First-principles data

LDA predicts that layered hexagonal (held flat) GaN with Sc on 29.2% of the cation sites (stress-free, one quasi-random Ga34Sc14N48 cell) has a lattice constant a of 3.406 Å and a lattice constant c of 4.503 Å.
RPBE//r2SCAN+rVV10 gives the reaction Sb (adatom) + As (top layer) → Sb (top layer) + As (adatom) (an adatom's exchange into the top layer) on clean GaAs(110) surface (1.35 nm² surface cell) (remark: not checked against measurements) a reaction energy of 0.52 eV.
HSE06 on r2SCAN geometries predicts that Al2O3 in R-3c (corundum-type structure, in tension along [10-1-1], other stresses relaxed) (remark: the same calculation in r2SCAN missed its lab check) has an ideal tensile strength (estimated at r2SCAN's peak strain) of 20.0 GPa.
a mean-field microkinetic model on optB88-vdW//rev-vdW-DF2 (worse than guessing on published processes) gives Co2(CO)8/SiH4 thermal ALD of CoSi2 (Co2(CO)8 dosed first) on Si-terminated CoSi2(111) (doses: 10 Pa for 2 s then 100 Pa for 10 s, with 5 s purges) (remark: this model missed its lab check; growth from the precursor alone may be false; the model has no sink for the precursor's carbon, so any that stays limits growth; self-limited growth, with solid SiC favoured) a net Co growth per cycle (300 °C) of 0.56 atoms/nm² and a net Si growth per cycle (300 °C) of 1.1 atoms/nm².